Computed values

Crystal; Symmetry; System; Method; Remark; Result; measured
monoclinic Ni6CoMn; C2/m, #12; neutral vacant Co site, vs. pure elements, 32 atoms/cell; r²SCAN; -; E_form 1.80 eV; -
tetragonal Ti5Te4; I4/m, #87; -; GGA-PBEsol; -; "lattice parameter along the a axis 10.08 angstrom; unit-cell edge length c 3.657 angstrom"; a = 10.16, c = 3.77 Å (Te4Ti5 type)
TiNb2C; P63/mmc; (10-10) surface, 13.3 Å film; vdW-DF; -; work function Φ 3.06 eV; -
Ag2AsS3; Imm2; -; r²SCAN; doubtful; density of states N(E) averaged over approximately EF ± 0.2 eV 0.362 states/eV per atom; -
triclinic ZrNa2Ge2O7; P-1, #2; -; SevenNet-l3i5 (machine-learned potential); -; formation enthalpy -2.17 eV per atom; -
monoclinic NiCuSrF6; C2, #5; -; GGA-PBEsol; -; net magnetic moment μ 0.33 μ_B/atom; -
rhombohedral AlPd2Sc4; R-3m, #166; (0001) slab, 7.3 Å thick; DFT-LDA; -; density of states N(E) averaged over approximately EF ± 0.2 eV 0.859 states/eV per atom; -
NbVCo2; P4/mmm; Ni substituting for Co, 1 in 16; GGA-PBEsol; -; density of states N(E) averaged over approximately EF ± 0.4 eV 1.214 states/eV per atom; -
hexagonal RuWHfC; P-6m2, #187; neutral vacant C site, calculated in a cell of 32 atoms; r²SCAN; -; "average outward displacement of the defect's nearest neighbors 0.034 angstrom; max. displacement of host atoms 0.055 angstrom"; -
hexagonal Co3Ru3W2; P-6m2, #187; neutral vacant W site (site 1 of 2), vs. pure elements, 24 atoms/cell; GGA-PBEsol; -; E_form 4.00 eV; -
Zr2Co2Sn; P4/mbm; (100) surface, 10.6 Å film; SOGGA; doubtful: it includes the strain energy of another functional's geometry; E_surf 2.04 J m-2; -
orthorhombic Ge2Si2C; Imm2, #44; -; r²SCAN; -; cell volume per atom 17.0 Å^3/atom; -
hexagonal BeNaP; P63/mmc, #194; (11-20) slab, 3.7 Å thick; HSE; -; calculated band gap 2.63 eV; -
AgCd2AlO4; I-42m; -; vdW-DF-cx; -; calculated occupied-unoccupied gap 0.000 eV; -
NbIr3; Pm-3m; Fe substituting for Nb, 1 in 8; r²SCAN; -; "lattice parameter along the a axis 3.890 angstrom; average of the 12 shortest interatomic distances from the doping site 2.741 angstrom; change in average atomic volume -0.714 %"; -
hexagonal Co3U2Si; P63/mmc, #194; (10-10) slab, 4.4 Å thick; GGA-PBEsol; doubtful; net magnetic moment μ 0.54 μ_B/atom; -